Simulation summary

We ran r²SCAN on an O vacancy with added S near the interface of amorphous SiO2 on amorphous InGaZnO4 (model 2) (0.5 Å into the amorphous InGaZnO4 from interface 1) (remark: one site in one model; the glass itself may hold the carrier; includes a wider rearrangement of the stack; the same calculation in HSE06 missed its lab check) and found that its E(+2/0) − EV, with EV of amorphous InGaZnO4 is 0.48 eV.
We ran HSE06 on O-deficient site (V_O) with added S close to the a-Al2O3/a-InGaZnO4 interface (0.2 Å into the a-InGaZnO4 from interface 1) (remark: one site in one model; the glass itself may hold the carrier; this method missed its lab check) and found that its E(+2/0) − EV, with EV of amorphous InGaZnO4 is 2.18 eV.
When an O vacancy near the interface of amorphous HfO2 on amorphous InGaZnO4 (6.4 Å into the amorphous InGaZnO4 from interface 1, at a site bonded to 1 Ga + 2 In + 1 Zn) is calculated with TASK (remark: one site in one model; one charge is only metastable; the defect moves or rebonds away from this site; not converged with the cell's size; a lower structure may be missing; the same calculation in HSE06 missed its lab check), the E(+2/+1) − EV, with EV of amorphous InGaZnO4 is 3.67 eV.